optPBE-vdW gives the iron gallium silicide Fe3Ga2Si4 (space group Cmcm) an average DOS within approximately ±0.4 eV of the Fermi level of 0.359 states/eV per atom.
r2SCAN predicts that the (110) surface plane of Mn-Au compound Mn3Au4 (space group I4/mmm) (d_slab = 9.3 Å) (remark: not the ground state) has an electron work function of 4.50 eV.
r²SCAN+rVV10 predicts that the (110) surface plane of Hf-Fe-Cu compound Hf2FeCu (space group Fm-3m) (d_slab = 6.7 Å) has an average DOS within approximately ±0.2 eV of the Fermi level of 0.654 states/eV per atom, a spin polarization P close to the Fermi level of -11.91 % and a maximum site-projected spin moment of 1.826 μ_B.
PBEsol gives the Co2Na3O6Sb(010) surface (space group C2/m) (d_slab = 4.5 Å) a computed band-gap energy of 0.00 eV.
PBEsol gives the calcium mercury bromide CaHgBr2 (space group R-3m) a V/N of 40.4 Å^3/atom.
r2SCAN gives the Te_Sc (q = 0) defect (5-fold site) in P3SSc8Te3 (space group R-3m) (relative to the pure elements, supercell of 30 atoms) a formation enthalpy of -1.18 eV.
r2SCAN predicts that Cu substituting for Ni in ScNi2B (space group P3212) (1 in 18) has a substitution energy E_sub of 0.82 eV.
HSE12s+SOC predicts that the (110) surface plane of Nb-V-W compound Nb2VW (space group Fm-3m) (d_slab = 6.7 Å) has an average DOS within approximately ±0.2 eV of the Fermi level of 0.882 states/eV per atom.
LDA predicts that the (11-20) surface plane of niobium chromium aluminum carbide Nb3CrAl2C2 (space group P3m1) (d_slab = 7.6 Å) has an electron work function of 3.58 eV.
r2SCAN gives the (100) surface plane of Eu-Cu-Ga compound EuCuGa3 (space group I4mm) (d_slab = 8.4 Å) (remark: not the ground state) a computed band-gap energy of 0.00 eV.
HSE06 predicts that the CN3VW3(11-20) surface (space group P3m1) (d_slab = 4.3 Å) has an electron work function of 4.28 eV.
r2SCAN gives the In_Si defect in lanthanum palladium zinc silicide LaPdZn2Si (space group Imm2) (dopant: In, 11.1%) an average DOS within approximately ±0.4 eV of the Fermi level of 0.478 states/eV per atom.
r2SCAN predicts that the hcp hafnium metal(0001) surface (d_slab = 7.5 Å) has an electron work function of 4.33 eV. Experiment gives Hf (hcp, P63/mmc) a work function of 3.9 eV (photoemission).
r2SCAN gives ordered Ba0.5Sr0.5TlI3 (space group R3) a polycrystalline shear modulus in the Voigt-Reuss-Hill approximation of 3.46 GPa, an E_Hill of 9.62 GPa, a single-crystal elastic constant C11 of 20.20 GPa, a single-crystal elastic constant C12 of 14.42 GPa, a single-crystal elastic constant C13 of 12.72 GPa and a single-crystal elastic constant C33 of 15.65 GPa.
optB86b-vdW predicts that a (010)-cut slab of Ti-Ni compound TiNi5 (with a thickness of about 10 Å) has an average DOS within approximately ±0.2 eV of the Fermi level of 1.136 states/eV per atom.
HSE06 gives the Sn_Mg (q = 0) defect (5-fold site) in Sr-Mg-Sn compound SrMg2Sn2 (space group P4/nmm) (30-site supercell) an average DOS within approximately ±0.4 eV of the Fermi level of 0.192 states/eV per atom.
PET-OMAD-S (machine-learned potential) predicts that the (11-20) surface plane of In2O3 (diindium trioxide) (space group R-3) (d_slab = 11.1 Å) has a surface energy per unit area of 1.19 J/m^2.
r2SCAN predicts that the (0001) surface plane of Ti-W compound Ti2W3 (space group R-3m) (d_slab = 13.7 Å) has an electron work function of 3.49 eV.
r2SCAN predicts that the Sr_La defect in Mg-La-Y compound Mg9LaY2 (space group R-3m) (site fraction 1/4) has a substitution energy E_sub of 0.16 eV.
OFR2 predicts that Ir3Pt4RhSc4Zn4 (space group P-43m) has an average DOS within approximately ±0.4 eV of the Fermi level of 0.386 states/eV per atom.
PBEsol predicts that TaMnCo2 (space group Fm-3m) has a K0 of 219 GPa.
LDA predicts that the In_Sn defect in lanthanum tin antimonide La4SnSb2 (space group I-42d) (site fraction 1/4) has an average DOS within approximately ±0.4 eV of the Fermi level of 0.840 states/eV per atom.
MACE-MPA-0 (machine-learned potential) predicts that the As_Sn defect (8-fold site) in yttrium scandium tin oxide Y2Sc4Sn3O2 (space group I4/mmm) (site fraction 1/9) has a substitution energy E_sub of -1.20 eV.
PBEsol gives the (100) surface of PdAuAgIn (space group I-4m2) (6.2 Å film) an electron work function of 4.55 eV.
DD-RSH-CAM predicts that the magnesium lanthanum niobium nitride Mg2LaNbN4 (space group Pmn21) has a computed largest energy gap near the Fermi level of 3.988 eV and a computed energy separation between the highest filled and lowest empty states of 3.988 eV.
HSE06 gives Sc4P2SbAsO16 (space group Immm) a computed band-gap energy of 2.80 eV.
LDA gives the W_Li defect in Li-Zr compound LiZr3 (space group I4/mmm) (site fraction 1/8) an average DOS within approximately ±0.4 eV of the Fermi level of 1.122 states/eV per atom.
r²SCAN+D3(BJ)-ATM gives the V_I (q = 0) defect (site 2 of 2) in AgI (silver monoiodide) (space group P63mc) (32-site supercell) (remark: doubtful: the moment doesn't fit the electron count, so bands are partly filled on this k-mesh) a net spin magnetisation per cell of 0.778 μ_B and a maximum site-projected spin moment of 0.083 μ_B.
r2SCAN predicts that the Pt-Pd-Cu compound PtPd4Cu4 (space group I4/mmm) has an average DOS within approximately ±0.4 eV of the Fermi level of 0.864 states/eV per atom.
r2SCAN gives RaCdSbF (space group P4/nmm) a length of lattice vector a of 4.691 Å and a c-axis length of 10.00 Å.
HSE06 gives the (11-20) surface plane of lanthanum gallium aluminum germanide La2GaAl2Ge (space group P-6m2) (d_slab = 6.5 Å) an electron work function of 3.75 eV.
PBEsol gives the Fe_Co defect in C15 Co2Hf (space group Fd-3m) (site fraction 1/16) an average DOS within approximately ±0.4 eV of the Fermi level of 1.278 states/eV per atom, a spin polarization P close to the Fermi level of -8.75 %, a net spin magnetisation per cell of 3.512 μ_B and a maximum site-projected spin moment of 1.363 μ_B.